isolated neutral Si–Si diatomic system, lowest-energy state found, zero impact parameter, as a function of c.m. collision energy
functional: scalar-relativistic PBE0
remark: not checked against measurements
minimum internuclear distance at a collision energy of 1000 eV: 0.3918 Å
minimum internuclear distance at a collision energy of 3000 eV: 0.2385 Å

pair of neutral Be and P atoms in vacuum, lowest-energy state found, zero impact parameter, as a function of c.m. collision energy
functional: scalar-relativistic ωB97M-V
remark: not checked against measurements
minimum internuclear distance at a collision energy of 1000 eV: 0.2497 Å
minimum internuclear distance at a collision energy of 3000 eV: 0.1324 Å